Q: What does DFT-r2SCAN give for hexagonal Li$_3$Sn in P6$_3$/mmc?
A: The formation energy from the elements is -0.3 eV per atom.

Task: estimate the r2SCAN+rVV10 result for RbCl3 in Pnnm.
Answer: formation energy from the elements -1.3 eV per atom

Q: What does r2SCAN+rVV10 give for orthorhombic potassium fluoroselenite (KSeO$_2$F) in Pnma?
A: The formation energy from the elements is -1.7 eV per atom.

Q: What does DFT-r2SCAN give for tetragonal LuZn$_2$Al$_2$ in I4/mmm?
A: The formation energy from the elements is -0.4 eV per atom.

Q: What does DFT-r2SCAN give for Ta3WS8 in P63/mmc?
A: The formation energy from the elements is -1.1 eV per atom.

Q: What does r2SCAN+rVV10 give for cubic ScPdP in F$\bar{4}$3m?
A: The formation energy from the elements is -1.1 eV per atom.

Q: What does DFT-r2SCAN give for orthorhombic NaCdF$_3$ in Cmcm?
A: The formation energy from the elements is -2.6 eV per atom.

Q: What does r2SCAN+rVV10 give for MgIBr in P3m1?
A: The formation energy from the elements is -1.4 eV per atom.

Q: What does DFT-r2SCAN give for rhombohedral Y$_5$PdTe$_4$ in R$\bar{3}$m?
A: The formation energy from the elements is -1.4 eV per atom.

Task: estimate the DFT-r2SCAN result for Ca4Ga3Al3O12Te in P-43n.
Answer: formation energy from the elements -2.8 eV per atom

Q: What does r2SCAN+rVV10 give for hexagonal potassium vanadium antimonide (KV$_3$Sb$_5$) in P6/mmm?
A: The formation energy from the elements is -0.3 eV per atom.

Q: What does r2SCAN+rVV10 give for orthorhombic Li$_2$Si$_6$O$_{13}$ in Aem2?
A: The formation energy from the elements is -3.0 eV per atom.